Formula  Space group  Case  Functional  Remark  Formation energy [eV]
AgIn5S4Se4  P-42m  neutral Cu interstitial, 28-atom cell, from the pure elements  hybrid DFT (HSE06)  doubtful: it includes the strain energy of another functional's geometry  0.53
InTa4C2P  P-6m2, #187  neutral P_C, supercell size: 32 atoms, reference: pure elements  WC  doubtful: it includes the strain energy of another functional's geometry  1.50
Pt5YMg4  P4/mmm, #123  neutral Pt_Mg (10-fold site), supercell size: 40 atoms, reference: pure elements  DFT (PBEsol)  -  1.21
CoRu3  P-6m2, #187  neutral C_i, cobalt-rich, 36 atoms/cell  DFT (PBEsol)  -  0.52
CrTlC2O6  R-3, #148  neutral V_O, supercell size: 30 atoms, reference: pure elements  DFT (PBEsol)  -  4.40
ZnCo2Zr  Fm-3m, #225  neutral V_Zr, supercell size: 32 atoms, reference: pure elements  DFT (PBEsol)  -  4.19
Al8HfSc3  P3m1, #156  neutral V_Sc (next to 12 Al, 1 Hf and 3 Sc), supercell size: 36 atoms, reference: pure elements  SevenNet-0 (machine-learned potential)  -  2.58
SnCo2Mn  P4/mmm, #123  neutral Sn_Mn, supercell size: 32 atoms, reference: pure elements  PET-OMat-S (machine-learned potential)  -  0.52